Q: What does MN15 give for C$_{22}$H$_{18}$Cl$_{2}$N$_{2}$Pd (space group P-1, #2) (4 GPa)?
A: The theoretical bandgap energy is 5.42 eV.

Task: estimate the HISS result for C$_{3}$Te$_{8}$ (space group P-1, #2) (1 GPa).
Answer: theoretical bandgap energy 0.78 eV

Q: What does r2SCAN+rVV10 give for Ba3Ti2O3S4 (space group P63)?
A: The theoretical bandgap energy is 1.45 eV.

Q: What does DFT-HSE06 give for Sn5C4O (space group Immm)?
A: The theoretical bandgap energy is 0.00 eV.